First-principles data

DFT-r2SCAN predicts that As substituting for P (3-fold site) in Al5BN4P2 (P3m1) (1 in 8) has an electronic density of states near the Fermi level (within about 0.4 eV) of 0.094 states/eV per atom.
DFT-r2SCAN gives monoclinic Ge5SnSiC5 (Pm, No. 6) a heat of formation of 0.69 eV per atom.
PET-OMAD-S (machine-learned potential) predicts that orthorhombic Hg3In (Pmmn, No. 59) (remark: without LO-TO splitting) has a highest Γ-point phonon frequency of 89 cm-1.
MEAM (force field) predicts that hexagonal MgAl7 (P-6m2, No. 187) has a K0 of 69 GPa.
SevenNet-l3i5 (machine-learned potential) predicts that a neutral O monovacancy (site 2 of 6) in monoclinic GaAl3O6 (Cm, No. 8) (vs. pure elements, 30 atoms/cell) has a defect formation energy of 7.12 eV.
PBE0@PBE gives a sheet of SnGeSSe (P21/m) (1 layer) a calculated band gap of 1.99 eV.
PBE+SOC gives the tetragonal SnSi(100) surface (I-4m2, No. 119) (t_film = 16.1 Å) a work function of 4.13 eV.
DFT-r2SCAN gives a S substitutional on As (site 4 of 4) in triclinic GaAlAs2 (P1, No. 1) (1 of 16 replaced) a lattice constant a of 4.039 angstrom, a unit-cell edge length b of 6.917 angstrom, a c-axis lattice parameter of 6.919 angstrom, an avg. dopant–NN distance (4 neighbors) of 2.467 angstrom and a volumetric strain based on volume per atom of -0.012 %.
DFT-r2SCAN gives a 2D form of BiSbSe2Te a calculated width of the largest electronic gap close to EF of 1.166 eV and a calculated electronic gap between occupied and empty levels of 1.166 eV.
PBE0@PBE predicts that a 2D form of AlGaTeSe (remark: doubtful) has an ionization potential (IP) of 5.87 eV.
DFT-PBE gives the trigonal SnSiGe2(11-20) surface (P3m1, No. 156) (H-terminated 6.1 Å slab) (remark: doubtful: it includes the strain energy of another functional's geometry) a surface energy referenced to the bulk and molecular H2 of 0.297 J/m2.
SevenNet-0+D3(BJ) (machine-learned potential) gives neutral antisite Zn on the Ga sublattice in rhombohedral IGZO (R3m, No. 160) (vs. pure elements, 28 atoms/cell) a defect formation energy of 2.07 eV.
When MgO (Fm-3m) is measured, the ionisation energy is 9.1 eV (UPS). rSCAN predicts that the magnesia(001) surface (t_film = 10.5 Å) has an ionization potential (IP) of 5.54 eV.
PET-OMAD-S+D3(BJ) (machine-learned potential) gives monoclinic BiSbSeTe2 (P2/m, No. 10) a K0 of 45 GPa.
DFT-PBE predicts that a sheet of PbTiCl3I3 (P3) (1 layer) has an ionization potential (IP) of 6.32 eV.
DFT-PBEsol predicts that the neutral La self-interstitial in hexagonal lanthana (P-3m1, No. 164) (La-rich limit, 30-atom supercell) has a defect formation energy of 4.74 eV.
DFT-PBEsol gives NaO3I (P213) (remark: doubtful) an average electron effective mass of 1.84 mₑ.
DFT-PBE gives a neutral Ta monovacancy in rhombohedral HfTaC2 (R-3m, No. 166) (32 atoms per supercell) an electronic density of states near the Fermi level (within about 0.4 eV) of 0.231 states/eV per atom.
DFT-PBE predicts that a Cu substitutional on Ni in trigonal Fe3Co2Ni (P-3m1, No. 164) (1 of 6 replaced) has a ΔE_sub of 0.33 eV.
PET-OMat-S (machine-learned potential) gives the tetragonal scheelite BVO(001) surface (t_film = 8.7 Å) a γ_surf of 0.37 J/m2.
DFT-PBEsol gives monoclinic Mg2Zn2SiGeS8 (C2/m, No. 12) an arithmetic mean of the Voigt and Reuss shear moduli of 25.29 GPa, a VRH-averaged elastic modulus E of 68.40 GPa, a maximum phonon frequency at Γ (simulation cell) of 418.8 cm-1, a MgZnGeS4–MgZnSiS4 mixing energy (Imma endmembers as reference) of -0.064 meV/atom, an isotropic Poisson ratio (VRH) of 0.352 and a polycrystalline P-wave velocity of 5.748 km/s.
SevenNet-0+D3(BJ) (machine-learned potential) predicts that a Si substitutional on N (site 7 of 8) in rhombohedral YSc5In2N8 (R3m, No. 160) (1 of 24 replaced) has a ΔE_sub of 4.16 eV.
DFT-PBEsol predicts that the (11-20) surface of CuPt-ordered InAlP2 (R3m) (10.0 Å film) has an avg. NN distance rNN of 2.392 angstrom, a separation of the film's two opposite outermost atomic planes of 8.708 angstrom and a minimum distance between any two atoms of 2.330 angstrom.
DFT-r2SCAN predicts that rhombohedral Bi2LaFeO6 (R3, No. 146) (remark: doubtful: it includes the strain energy of another functional's geometry) has a BiFeO3–BiLaO3 mixing energy (R3c endmembers as reference) of 58.60 meV/atom.
HSE06@PBE predicts that the monoclinic Cd3ZnSe4(010) surface (Cm, No. 8) (t_film = 6.3 Å) has a calculated smallest valence-to-conduction band gap at the same k-point of 2.690 eV.
r²SCAN+rVV10 gives a Ta substitutional on Nb in trigonal HfNbS4 (P-3m1, No. 164) (1 of 4 replaced) an electronic density of states near the Fermi level (within about 0.4 eV) of 0.322 states/eV per atom.
DFT-PBEsol gives a neutral Al monovacancy (4-fold site) in sillimanite (Al2SiO5) (Pnma, No. 62) (32 atoms per supercell) a M_tot per cell of 2.999 Bohr magnetons and a largest on-site spin moment of 0.639 Bohr magnetons.
PBE+D3(BJ) predicts that N substituting for C in zinc-blende SnC (F-43m) (1 in 16) has a calculated width of the largest electronic gap close to EF of 0.430 eV and a calculated electronic gap between occupied and empty levels of 0.000 eV.
In the lab, bulk GaN (zincblende, F-43m) shows a band gap of 3.3 eV (low temperature). HSE06@PBE predicts that the zinc-blende gallium(III) nitride(110) surface (t_film = 9.6 Å) has a calculated smallest valence-to-conduction band gap at the same k-point of 2.628 eV.
DFT-PBE predicts that the α-lithium aluminum oxide(11-20) surface (R-3m, No. 166) (t_film = 4.2 Å) has an ionization potential (IP) of 5.31 eV.
DFT-PBEsol gives the orthorhombic HfPdSi(010) surface (Pnma, No. 62) (t_film = 5.8 Å) an avg. NN distance rNN of 2.521 angstrom, a separation of the film's two opposite outermost atomic planes of 4.036 angstrom and a minimum distance between any two atoms of 2.358 angstrom.
DFT-r2SCAN predicts that orthorhombic SnGeSi2O8 (Imm2, No. 44) has a heat of formation of -2.25 eV per atom.